DFT results

[TASK on r²SCAN geometries] GaN (P63mc) with Be on 1.39% of the Ga sites (6.1×10²⁰ cm⁻³), periodic array of neutral dopants, at the undoped r2SCAN lattice, no spin-orbit coupling (remark: not checked against measurements): E_VBM − EF (pristine host, rigid bands, equal hole concentration) = 0.106 eV, Fermi-level density of states N(EF) for the same number of holes in rigid host bands = 9.2e+21 per eV per cm³
[TASK on r²SCAN geometries] Be-doped InAs (F-43m, 6.6×10²⁰ cm⁻³, 3.7% of In sites substituted), periodic array of neutral dopants, at the undoped r2SCAN+rVV10 lattice, no spin-orbit coupling (remark: not checked against measurements): E_VBM − EF (pristine host, rigid bands, equal hole concentration) = 0.210 eV, Fermi-level density of states N(EF) for the same number of holes in rigid host bands = 4.9e+21 per eV per cm³
[LAK on r²SCAN geometries] InAs (F-43m) with Si on 3.7% of the As sites (6.6×10²⁰ cm⁻³), periodic array of neutral dopants, at the undoped r2SCAN+rVV10 lattice, no spin-orbit coupling (remark: not checked against measurements): εv − εF = 0.193 eV, CBM position above EF = 0.759 eV
[TASK on r²SCAN+rVV10 geometries] 2H-WSe2 (P63/mmc) with 12.5% of the W atoms replaced by Nb (2.0×10²¹ cm⁻³), bulk layered crystal, periodic array of neutral dopants, at the undoped r2SCAN+rVV10 lattice, no spin-orbit coupling (remark: not checked against measurements; the sampled k-points may miss some valleys): distance of EF below the VB edge (undoped host, equal number of holes, jellium countercharge) = 0.468 eV
[TASK on r²SCAN+rVV10 geometries] As-doped 2H-MoSe2 (P63/mmc) with 2.08% of Se sites substituted (6.7×10²⁰ cm⁻³), bulk layered crystal, periodic array of neutral dopants, at the undoped r2SCAN+rVV10 lattice, no spin-orbit coupling (remark: not checked against measurements; the sampled k-points may miss some valleys): distance of EF below the VB edge (undoped host, equal number of holes, jellium countercharge) = 0.304 eV
[TASK on r²SCAN geometries] 4H-SiC (P63mc) with Al on 2.78% of the Si sites (1.3×10²¹ cm⁻³), periodic array of neutral dopants, site beside 4 C (hexagonal), at the undoped r2SCAN lattice, site symmetry 3m, no spin-orbit coupling (remark: not checked against measurements; another form is close in energy, and other methods may prefer it): distance of EF below the VB edge (undoped host, equal number of holes, jellium countercharge) = 0.203 eV
[r²SCAN] 3C polytype of SiC (F-43m) with boron substituting for 6.25% of the silicon at a dopant density of 3.0×10²¹ cm⁻³, periodic array of neutral dopants, at the undoped r2SCAN lattice, no spin-orbit coupling (remark: not checked against measurements): distance of EF below the VB edge (undoped host, equal number of holes, jellium countercharge) = 0.261 eV
[r²SCAN] Cd-doped InP (F-43m, 7.3×10²⁰ cm⁻³, 3.7% of In sites substituted), periodic array of neutral dopants, at the undoped r2SCAN+rVV10 lattice, no spin-orbit coupling (remark: not checked against measurements): distance of EF below the VB edge (undoped host, equal number of holes, jellium countercharge) = 0.195 eV
[r²SCAN] GaN:Be (P63mc, [Be] = 2.7×10²¹ cm⁻³, 6.25% of Ga sites), periodic array of neutral dopants, at the undoped r2SCAN lattice, no spin-orbit coupling (remark: not checked against measurements): distance of EF below the VB edge (undoped host, equal number of holes, jellium countercharge) = 0.266 eV
[HSE06 on r²SCAN geometries] SiGe (F-43m) with In on 3.7% of the Si sites (8.7×10²⁰ cm⁻³), ordered alloy, periodic array of neutral dopants, at the undoped r2SCAN lattice, no spin-orbit coupling (remark: not checked against measurements): distance of EF below the VB edge (undoped host, equal number of holes, jellium countercharge) = 0.334 eV
[r²SCAN] GaN (P63mc) with Be on 2.08% of the Ga sites (9.2×10²⁰ cm⁻³), periodic array of neutral dopants, at the undoped r2SCAN lattice, no spin-orbit coupling (remark: not checked against measurements): εv − εF = 0.127 eV, CBM position above EF = 2.460 eV
[LAK on r²SCAN geometries] Si3Ge (P-4m2) with In on 2.08% of the Ge sites (2.5×10²⁰ cm⁻³), ordered alloy, periodic array of neutral dopants, at the undoped r2SCAN lattice, no spin-orbit coupling (remark: not checked against measurements): E_VBM − EF (pristine host, rigid bands, equal hole concentration) = 0.143 eV, Fermi-level density of states N(EF) for the same number of holes in rigid host bands = 2.9e+21 per eV per cm³
[r²SCAN] Al-doped SiGe (F-43m, 3.7×10²⁰ cm⁻³, 1.56% of Si sites substituted), ordered alloy, periodic array of neutral dopants, at the undoped r2SCAN lattice, no spin-orbit coupling (remark: not checked against measurements): distance of EF below the VB edge (undoped host, equal number of holes, jellium countercharge) = 0.190 eV
[TASK on r²SCAN geometries] hexagonal SiC (4H, P6₃mc) with 3.0×10²¹ Al atoms/cm³ occupying 6.25% of the Si positions, periodic array of neutral dopants, site beside 4 C (hexagonal), at the undoped r2SCAN lattice, site symmetry 3m, no spin-orbit coupling (remark: not checked against measurements; another form is close in energy, and other methods may prefer it): E_VBM − EF (pristine host, rigid bands, equal hole concentration) = 0.347 eV, Fermi-level density of states N(EF) for the same number of holes in rigid host bands = 1.4e+22 per eV per cm³
[r²SCAN] Ge (Fd-3m) doped with 1.56 at.% substitutional Ga (6.8×10²⁰ cm⁻³), periodic array of neutral dopants, at the undoped r2SCAN lattice, no spin-orbit coupling, conduction band edge taken at L (remark: not checked against measurements): E_VBM − EF (pristine host, rigid bands, equal hole concentration) = 0.328 eV, Fermi-level density of states N(EF) for the same number of holes in rigid host bands = 3.4e+21 per eV per cm³
[r²SCAN] Mg-doped InP (F-43m, 6.1×10²⁰ cm⁻³, 3.12% of In sites substituted), periodic array of neutral dopants, at the undoped r2SCAN+rVV10 lattice, no spin-orbit coupling (remark: not checked against measurements): εv − εF = 0.168 eV, CBM position above EF = 1.293 eV
[TASK on r²SCAN geometries] Si3Ge:B (P-4m2, [B] = 7.5×10²⁰ cm⁻³, 2.08% of Si sites), ordered alloy, periodic array of neutral dopants, site beside 4 Si, at the undoped r2SCAN lattice, site symmetry -42m, no spin-orbit coupling (remark: not checked against measurements; another form is close in energy, and other methods may prefer it): distance of EF below the VB edge (undoped host, equal number of holes, jellium countercharge) = 0.317 eV
[LAK on r²SCAN+rVV10 geometries] Nb-doped 2H-WSe2 (P63/mmc) with 4.17% of W sites substituted (6.7×10²⁰ cm⁻³), bulk layered crystal, periodic array of neutral dopants, at the undoped r2SCAN+rVV10 lattice, no spin-orbit coupling (remark: not checked against measurements): E_VBM − EF (pristine host, rigid bands, equal hole concentration) = 0.300 eV, Fermi-level density of states N(EF) for the same number of holes in rigid host bands = 5.2e+21 per eV per cm³
[LAK on r²SCAN geometries] Si (Fd-3m) with In on 0.463% of the Si sites (2.3×10²⁰ cm⁻³), periodic array of neutral dopants, at the undoped r2SCAN lattice, no spin-orbit coupling (remark: not checked against measurements): distance of EF below the VB edge (undoped host, equal number of holes, jellium countercharge) = 0.117 eV
[r²SCAN] In-doped SiGe (F-43m, 2.2×10²⁰ cm⁻³, 0.926% of Si sites substituted), ordered alloy, periodic array of neutral dopants, at the undoped r2SCAN lattice, no spin-orbit coupling (remark: not checked against measurements): εv − εF = 0.125 eV, CBM position above EF = 0.852 eV
[LAK on r²SCAN geometries] heavily beryllium-doped GaAs (F-43m, 1.4×10²¹ dopant atoms/cm³ on 6.25% of the gallium sites), periodic array of neutral dopants, at the undoped r2SCAN lattice, no spin-orbit coupling (remark: not checked against measurements): E_VBM − EF (pristine host, rigid bands, equal hole concentration) = 0.342 eV, Fermi-level density of states N(EF) for the same number of holes in rigid host bands = 6.5e+21 per eV per cm³
[TASK on r²SCAN geometries] hexagonal SiC (4H, P6₃mc) with 1.0×10²¹ Ga atoms/cm³ occupying 2.08% of the Si positions, periodic array of neutral dopants, site beside 4 C (hexagonal), at the undoped r2SCAN lattice, site symmetry 3m, no spin-orbit coupling (remark: not checked against measurements; another form is close in energy, and other methods may prefer it): E_VBM − EF (pristine host, rigid bands, equal hole concentration) = 0.168 eV, Fermi-level density of states N(EF) for the same number of holes in rigid host bands = 9e+21 per eV per cm³
[r²SCAN] heavily beryllium-doped InP (F-43m, 1.2×10²¹ dopant atoms/cm³ on 6.25% of the indium sites), periodic array of neutral dopants, at the undoped r2SCAN+rVV10 lattice, no spin-orbit coupling (remark: not checked against measurements): E_VBM − EF (pristine host, rigid bands, equal hole concentration) = 0.273 eV, Fermi-level density of states N(EF) for the same number of holes in rigid host bands = 7.1e+21 per eV per cm³
[TASK on r²SCAN+rVV10 geometries] Ta-doped 2H-MoS2 (P63/mmc) with 2% of Mo sites substituted (3.7×10²⁰ cm⁻³), bulk layered crystal, periodic array of neutral dopants, at the undoped r2SCAN+rVV10 lattice, no spin-orbit coupling (remark: not checked against measurements): distance of EF below the VB edge (undoped host, equal number of holes, jellium countercharge) = 0.252 eV
[HSE06 on r²SCAN geometries] Ge-doped InP (F-43m, 6.1×10²⁰ cm⁻³, 3.12% of P sites substituted), periodic array of neutral dopants, at the undoped r2SCAN+rVV10 lattice, no spin-orbit coupling (remark: not checked against measurements): E_VBM − EF (pristine host, rigid bands, equal hole concentration) = 0.182 eV, Fermi-level density of states N(EF) for the same number of holes in rigid host bands = 5.1e+21 per eV per cm³
[TASK on r²SCAN geometries] Si (Fd-3m) doped with 1.56 at.% substitutional Al (7.7×10²⁰ cm⁻³), periodic array of neutral dopants, at the undoped r2SCAN lattice, no spin-orbit coupling (remark: not checked against measurements): εv − εF = 0.272 eV, CBM position above EF = 1.223 eV
[LAK on r²SCAN+rVV10 geometries] Ta-doped 2H-WS2 (P63/mmc) with 3.12% of W sites substituted (5.7×10²⁰ cm⁻³), bulk layered crystal, periodic array of neutral dopants, at the undoped r2SCAN+rVV10 lattice, no spin-orbit coupling (remark: not checked against measurements): distance of EF below the VB edge (undoped host, equal number of holes, jellium countercharge) = 0.368 eV
[HSE06 on r²SCAN geometries] Si (Fd-3m) with Ga on 3.12% of the Si sites (1.5×10²¹ cm⁻³), periodic array of neutral dopants, at the undoped r2SCAN lattice, no spin-orbit coupling (remark: not checked against measurements): distance of EF below the VB edge (undoped host, equal number of holes, jellium countercharge) = 0.397 eV
[r²SCAN on r²SCAN+rVV10 geometries] Nb-doped 2H-WSe2 (P63/mmc) with 3.12% of W sites substituted (5.0×10²⁰ cm⁻³), bulk layered crystal, periodic array of neutral dopants, at the undoped r2SCAN+rVV10 lattice, no spin-orbit coupling (remark: not checked against measurements; the sampled k-points may miss some valleys): distance of EF below the VB edge (undoped host, equal number of holes, jellium countercharge) = 0.257 eV
[TASK on r²SCAN geometries] heavily thallium-doped SiGe (F-43m, 1.5×10²¹ dopant atoms/cm³ on 6.25% of the silicon sites), ordered alloy, periodic array of neutral dopants, at the undoped r2SCAN lattice, no spin-orbit coupling (remark: not checked against measurements): E_VBM − EF (pristine host, rigid bands, equal hole concentration) = 0.501 eV, Fermi-level density of states N(EF) for the same number of holes in rigid host bands = 5e+21 per eV per cm³
[LAK on r²SCAN+rVV10 geometries] V-doped 2H-MoSe2 (P63/mmc) with 2% of Mo sites substituted (3.2×10²⁰ cm⁻³), bulk layered crystal, periodic array of neutral dopants, at the undoped r2SCAN+rVV10 lattice, no spin-orbit coupling (remark: not checked against measurements): E_VBM − EF (pristine host, rigid bands, equal hole concentration) = 0.182 eV, Fermi-level density of states N(EF) for the same number of holes in rigid host bands = 2.7e+21 per eV per cm³
[LAK on r²SCAN geometries] SiGe (F-43m) with Ga on 1.56% of the Si sites (3.7×10²⁰ cm⁻³), ordered alloy, periodic array of neutral dopants, at the undoped r2SCAN lattice, no spin-orbit coupling (remark: not checked against measurements): E_VBM − EF (pristine host, rigid bands, equal hole concentration) = 0.187 eV, Fermi-level density of states N(EF) for the same number of holes in rigid host bands = 3.1e+21 per eV per cm³